DFT results

- In DB (neighbors: 2 P, 1 O) near the Al2O3/InP(001) interface (In-terminated InP), in InP, 0.3 Å from the lower cation-terminated InP(001)/Al2O3 interface (no. 2): HSE (remark: one site in one model; one charge is only metastable; this method failed its lab check on Si and SiC; includes rebonding) Franck–Condon (vertical) charge transition level, -1 → 0, above the InP valence band edge 0.39 eV, energy gained by relaxing the defect in charge state 0 from the geometry of charge state -1 1.17 eV, mass-weighted distortion ΔQ (0/-1) 19.6 amu^½ Å